Ba2AgAuSb2 (Pc) was studied in SevenNet-0 (machine-learned potential), where its average volume per atom equals 33 Å³/atom.